First-principles data

LDA on r2SCAN+rVV10 geometries predicts that an unsupported 6-cation-layer ZrO$_2$ (001) slab cleaved from the monoclinic P21/c phase (2×1 cell, bare, doped with 1 Ce for Zr per 54 Å² cell, dopants in the outermost cation layer) (remark: the same calculation in r2SCAN+rVV10 missed its lab check) has a segregation energy of Ce from the film's middle, negative if favorable of -0.759 eV per Ce.